DFT results

formula & space group & case & theory & theoretical band gap [eV] & measured \\
\hline
chalcopyrite CuInSe$_{2}$ & I-42d & structure from r2SCAN relaxation & hybrid DFT (HSE06) & 0.72 & band gap 1.02 eV (chalcopyrite, 300 K) \\
monoclinic Ba$_{2}$O$_{15}$P$_{5}$Rb & Pc & structure from r2SCAN relaxation & hybrid DFT (HSE06) & 7.12 & - \\